Simulation summary

Calculations on the intermediate in the aqueous cleavage of the Si-N bond of SiH(OH)2-NHSiH3 (a cluster model of silicon nitride) by HF with H3O⁺ (3 further explicit waters, etchant at 1 mol/L, its parts already together, associative path; at this point: adduct) with ωB97M-V/SMD//B3LYP-D4 yield a Wiberg bond index (WBI) for the Si-N bond to the departing group of 0.40, an IAO partial charge of the central Si of 1.67 e, a leaving-nitrogen IAO charge of -0.94 e and a bond order (Wiberg) of the new Si–F linkage of 0.52.

Calculations on the second intermediate in the aqueous cleavage of the Si-N bond of Si(OH)3-NHSiH3 (a cluster model of silicon nitride) by F⁻ with NH4⁺ (3 further explicit waters, etchant at 1 mol/L, its parts already together, associative path; at this point: adduct) with ωB97M-V/SMD//B3LYP-D4 yield a Wiberg bond index (WBI) for the Si-N bond to the departing group of 0.40, an IAO partial charge of the central Si of 1.90 e, a leaving-nitrogen IAO charge of -0.94 e and a bond order (Wiberg) of the new Si–F linkage of 0.52.

With ωB97M-V/SMD//B3LYP-D4, we obtain for the second activated complex formed as H3PO4 breaks the Si–N bond of Si(NHSiH3)2(NH2)–NHSiH3 (a cluster mimicking silicon nitride) in aqueous medium (3 further explicit waters, etchant at 1 mol/L, associative path; at this point: H transfer) a Wiberg bond index (WBI) for the Si-N bond to the departing group of 0.61, an IAO partial charge of the central Si of 1.71 e and a leaving-nitrogen IAO charge of -1.08 e.

Calculations on the first transition state in the aqueous cleavage of the Si-N bond of Si(OH)-NH at a corner of the cage Si4(NH)6, whose other corners bear H (a cluster model of silicon nitride) by HF (3 further explicit waters, etchant at 1 mol/L, associative path; at this point: Si-F forms) with ωB97M-V/SMD//B3LYP-D4 yield a Wiberg bond index (WBI) for the Si-N bond to the departing group of 0.53, an IAO partial charge of the central Si of 1.78 e, a leaving-nitrogen IAO charge of -0.95 e and a forming-bond Si–F Wiberg index of 0.13.

Calculations on the second Si–N cleavage intermediate of Si(NH2)3-NHSi(OH)3 (SiN_x cluster model) in aqueous medium with HF as the attacking reagent (3 further explicit waters, etchant at 1 mol/L, associative path; at this point: adduct) with ωB97M-V/SMD//B3LYP-D4 yield a Wiberg bond index (WBI) for the Si-N bond to the departing group of 0.52, an IAO partial charge of the central Si of 1.78 e, a leaving-nitrogen IAO charge of -0.97 e and a bond order (Wiberg) of the new Si–F linkage of 0.50.

Calculations on the first intermediate in the aqueous cleavage of the Si-N bond of Si(OSiH3)2(NH2)-NHSiH3 (a cluster model of silicon oxynitride) by HF2⁻ (3 further explicit waters, etchant at 1 mol/L, associative path; at this point: adduct) with ωB97M-V/SMD//B3LYP-D4 yield a Wiberg bond index (WBI) for the Si-N bond to the departing group of 0.77, an IAO partial charge of the central Si of 1.83 e, a leaving-nitrogen IAO charge of -1.18 e and a bond order (Wiberg) of the new Si–F linkage of 0.46.

With ωB97M-V/SMD//B3LYP-D4, we obtain for TS3 for Si–N cleavage in Si(NHSiH3)2F-NHSiH3 (Si3N4 cluster model) by HF in water (3 further explicit waters, etchant at 1 mol/L, associative path; at this point: Si-N breaks) a Wiberg bond index (WBI) for the Si-N bond to the departing group of 0.06, an IAO partial charge of the central Si of 1.93 e and a leaving-nitrogen IAO charge of -1.03 e.

Calculations on the first transition state in the aqueous cleavage of the Si-N bond of Si(NH2)2(OH)-N(SiH3)2 (a cluster model of silicon nitride) by HF with H3O⁺ (3 further explicit waters, etchant at 1 mol/L, its parts already together, associative path; at this point: Si-F forms and H transfer) with ωB97M-V/SMD//B3LYP-D4 yield a Wiberg bond index (WBI) for the Si-N bond to the departing group of 0.75, an IAO partial charge of the central Si of 1.79 e, a leaving-nitrogen IAO charge of -1.33 e and a forming-bond Si–F Wiberg index of 0.14.

With ωB97M-V/SMD//B3LYP-D4, we obtain for the third transition state in the aqueous cleavage of the Si-N bond of Si(NH2)2F-NHSiH3 (a cluster model of silicon nitride) by OH⁻ (3 further explicit waters, etchant at 1 mol/L, associative path; at this point: Si-N breaks and H transfer) a Wiberg bond index (WBI) for the Si-N bond to the departing group of 0.22, an IAO partial charge of the central Si of 1.82 e and a leaving-nitrogen IAO charge of -0.98 e.

With ωB97M-V/SMD//B3LYP-D4, we obtain for the transition state in the aqueous cleavage of the Si-N bond of Si(CH3)3-NHSiH3 (a cluster model of SiCN) by HF with H3O⁺ (3 further explicit waters, etchant at 1 mol/L, its parts already together, direct path with no adduct; at this point: Si-F forms, Si-N breaks and H transfer) a Wiberg bond index (WBI) for the Si-N bond to the departing group of 0.50, an IAO partial charge of the central Si of 1.48 e, a leaving-nitrogen IAO charge of -0.92 e and a forming-bond Si–F Wiberg index of 0.12.

Calculations on the first transition state in the aqueous cleavage of the Si-N bond of Si(OH)3-NH2 (a cluster model of silicon nitride) by water (4 further explicit waters, in pure water, associative path; at this point: Si-O forms and H transfer) with ωB97M-V/SMD//B3LYP-D4 yield a Wiberg bond index (WBI) for the Si-N bond to the departing group of 0.43, an IAO partial charge of the central Si of 1.84 e, a leaving-nitrogen IAO charge of -0.77 e and a forming-bond Si–O Wiberg index of 0.36.

With ωB97M-V/SMD//B3LYP-D4, we obtain for TS3 for Si–N cleavage in Si(NH2)2F-NHSiH3 (Si3N4 cluster model) by HF in water (2 further explicit waters, etchant at 1 mol/L, associative path; at this point: H transfer) a Wiberg bond index (WBI) for the Si-N bond to the departing group of 0.51, an IAO partial charge of the central Si of 1.86 e and a leaving-nitrogen IAO charge of -1.00 e.

With ωB97M-V/SMD//B3LYP-D4, we obtain for the third transition state in the aqueous cleavage of the Si-N bond of Si(CH3)(NH2)2-NHSiH3 (a cluster model of SiCN) by water (helped by H3PO4) (3 further explicit waters, etchant at 1 mol/L, associative path; at this point: H transfer) a Wiberg bond index (WBI) for the Si-N bond to the departing group of 0.62, an IAO partial charge of the central Si of 1.68 e and a leaving-nitrogen IAO charge of -1.03 e.

With ωB97M-V/SMD//B3LYP-D4, we obtain for intermediate 2 of the aqueous Si(NHSiH3)2(OH)-NHSiH3 + H2PO4⁻ reaction (silicon nitride cluster model, Si–N cleavage) (3 further explicit waters, etchant at 1 mol/L, associative path; at this point: adduct) a Wiberg bond index (WBI) for the Si-N bond to the departing group of 0.37, an IAO partial charge of the central Si of 1.74 e and a leaving-nitrogen IAO charge of -0.93 e.

Calculations on the second intermediate in the aqueous cleavage of the Si-N bond of Si(CH3)2(NH2)-NHSiH3 (a cluster model of SiCN) by HF2⁻ (3 further explicit waters, etchant at 1 mol/L, associative path; at this point: adduct) with ωB97M-V/SMD//B3LYP-D4 yield a Wiberg bond index (WBI) for the Si-N bond to the departing group of 0.60, an IAO partial charge of the central Si of 1.64 e, a leaving-nitrogen IAO charge of -0.97 e and a bond order (Wiberg) of the new Si–F linkage of 0.45.

With ωB97M-V/SMD//B3LYP-D4, we obtain for the intermediate state in Si-N bond cleavage by HF(aq) in SiCN modeled as the cluster Si(NH2)3-NHCH3 (3 further explicit waters, etchant at 1 mol/L, associative path; at this point: adduct) a Wiberg bond index (WBI) for the Si-N bond to the departing group of 0.39, an IAO partial charge of the central Si of 1.77 e, a leaving-nitrogen IAO charge of -0.62 e and a bond order (Wiberg) of the new Si–F linkage of 0.49.

With ωB97M-V/SMD//B3LYP-D4, we obtain for the first transition state in the aqueous cleavage of the Si-N bond of Si(OH)3-NHSi(CH3)3 (a cluster model of SiCN) by acid hydrolysis with H3O⁺ (3 further explicit waters, etchant at 1 mol/L, associative path; at this point: Si-O forms) (remark: the vibrations don't confirm a saddle) a Wiberg bond index (WBI) for the Si-N bond to the departing group of 0.54, an IAO partial charge of the central Si of 1.88 e, a leaving-nitrogen IAO charge of -0.93 e and a forming-bond Si–O Wiberg index of 0.17.

With ωB97M-V/SMD//B3LYP-D4, we obtain for the third transition state in the aqueous cleavage of the Si-N bond of Si(OH)3-N(SiH3)2 (a cluster model of silicon nitride) by HF with H3PO4 (3 further explicit waters, etchant at 1 mol/L, its parts already together, associative path; at this point: H transfer) a Wiberg bond index (WBI) for the Si-N bond to the departing group of 0.60, an IAO partial charge of the central Si of 1.88 e and a leaving-nitrogen IAO charge of -1.23 e.

With ωB97M-V/SMD//B3LYP-D4, we obtain for the fifth transition state in the aqueous cleavage of the Si-N bond of Si(NHSiH3)2F-NHSiH3 (a cluster model of silicon nitride) by HF with H3O⁺ (3 further explicit waters, etchant at 1 mol/L, its parts already together, associative path; at this point: 2 H transfers) a Wiberg bond index (WBI) for the Si-N bond to the departing group of 0.60, an IAO partial charge of the central Si of 1.82 e and a leaving-nitrogen IAO charge of -1.14 e.

With ωB97M-V/SMD//B3LYP-D4, we obtain for the second intermediate in the aqueous cleavage of the Si-N bond of Si(NH2)2F-NH2 (a cluster model of silicon nitride) by water (3 further explicit waters, in pure water, associative path; at this point: adduct) a Wiberg bond index (WBI) for the Si-N bond to the departing group of 0.41, an IAO partial charge of the central Si of 1.81 e, a leaving-nitrogen IAO charge of -0.77 e and a bond order (Wiberg) of the new Si–O linkage of 0.66.

With ωB97M-V/SMD//B3LYP-D4, we obtain for the first transition state in the aqueous cleavage of the Si-N bond of Si(OSiH3)2(OH)-NHSiH3 (a cluster model of silicon oxynitride) by HF with H3O⁺ (3 further explicit waters, etchant at 1 mol/L, its parts already together, associative path; at this point: Si-F forms and H transfer) a Wiberg bond index (WBI) for the Si-N bond to the departing group of 0.52, an IAO partial charge of the central Si of 1.90 e, a leaving-nitrogen IAO charge of -0.94 e and a forming-bond Si–F Wiberg index of 0.13.

With ωB97M-V/SMD//B3LYP-D4, we obtain for the first intermediate in the aqueous cleavage of the Si-N bond of SiF2-NH in the ring SiF2NH(SiH2NH)2 (a cluster model of silicon nitride) by HF with H3O⁺ (3 further explicit waters, etchant at 1 mol/L, its parts already together, associative path; at this point: adduct) a Wiberg bond index (WBI) for the Si-N bond to the departing group of 0.69, an IAO partial charge of the central Si of 1.92 e and a leaving-nitrogen IAO charge of -1.17 e.

With ωB97M-V/SMD//B3LYP-D4, we obtain for the sixth transition state in the aqueous cleavage of the Si-N bond of Si(NH2)3-NHSiF3 (a cluster model of silicon nitride) by HF with H3O⁺ (3 further explicit waters, etchant at 1 mol/L, its parts already together, associative path; at this point: Si-N breaks) a Wiberg bond index (WBI) for the Si-N bond to the departing group of 0.18, an IAO partial charge of the central Si of 1.81 e and a leaving-nitrogen IAO charge of -1.03 e.

Calculations on the first transition state in the aqueous cleavage of the Si-N bond of Si(OH)3-NHSiH3 (a cluster model of silicon nitride) by H2SO4 (3 further explicit waters, etchant at 1 mol/L, its parts already together, associative path; at this point: Si-O forms) with ωB97M-V/SMD//B3LYP-D4 yield a Wiberg bond index (WBI) for the Si-N bond to the departing group of 0.50, an IAO partial charge of the central Si of 1.87 e, a leaving-nitrogen IAO charge of -0.94 e and a forming-bond Si–O Wiberg index of 0.23.